CaBeSi [P6̄m2, hexagonal] was studied in DFT (PBEsol), where its logarithmic average phonon frequency ω_log equals 28.6 meV, its clean-limit London penetration depth equals 64 nm, its intrinsic coherence length ξ0 equals 1422 nm and its λ⟨ω²⟩ equals 555 meV².
Ge2Cl3F [Cm] was studied in r²SCAN+rVV10, where its computed EP at the smallest direct gap equals 4.66 eV.
MgInGaTe₄ [I4̄, tetragonal] (start: r²SCAN) was studied in derived from G0W0@r²SCAN, where its computed G0W0 bandgap mismatch relative to a target of 1.7 eV equals 0.11 eV.
Within r²SCAN+D4, ZrCl₃ [P1̄, triclinic] is found to have a crystallographic density Dx of 3.23 g/cm³ and an energy above the convex hull of competing phases of 26 meV atom⁻¹. When ZrCl3 (phase not stated) is measured, the density is 3.05 g/cm³.
Within PBEsol, harmonic, CaPb3Br8 [Pm-3m] is found to have a minimum PBEsol ω_opt at Γ (< 0 if imaginary) of -11 cm⁻¹, a GGA-PBEsol frequency of the top Gamma-point phonon excluding the LO shift of 136 cm⁻¹, a lowest cell-doubling zone-boundary phonon frequency from PBEsol (imaginary frequencies given as negative) of 19 cm⁻¹, a PBEsol minimum phonon frequency ω_min (negative if imaginary, otherwise set to 0) of -11 cm⁻¹ and a PBEsol highest phonon frequency ω_max of 166 cm⁻¹.
Ca₂MnAs₂ [Cmc2₁, orthorhombic] was studied in HSE06 hybrid DFT, where its computed electronic band gap equals 1.76 eV.
Within r2SCAN meta-GGA, NdEr2O3Br3 [P-3m1] is found to have a formation enthalpy of -3.20 eV atom⁻¹.
Cs₂Zn₁₀P₃Br₁₃ [Pc, monoclinic] was studied in r²SCAN+rVV10, where its crystallographic density Dx equals 4.29 g/cm³, its energy above the convex hull of competing phases equals 3 meV atom⁻¹ and its cohesion energy equals 2.71 eV atom⁻¹.